PET-OMat-S (machine-learned potential) predicts that hexagonal AsN2SiTi4 (P-6m2) has a min. optical phonon freq. at Γ (imag. as negative) of 119.9 cm⁻¹.

HSE predicts that InGeTe2 (R-3m) (+3% biaxial strain in the (0001) plane) has a min. optical phonon freq. at Γ (imag. as negative) of -37.17 cm⁻¹.

r²SCAN gives cubic Pd3Rh (Pm-3m) (lattice fixed to that of Pd3Ag) a min. optical phonon freq. at Γ (imag. as negative) of 137.6 cm⁻¹, an EPC constant λ of 0.439 and an electron mean free path at 300 K of 5.257 nm.

r²SCAN predicts that L12 Co3Ti (Pm-3m) (remark: doubtful) has a min. optical phonon freq. at Γ (imag. as negative) of 184.2 cm⁻¹.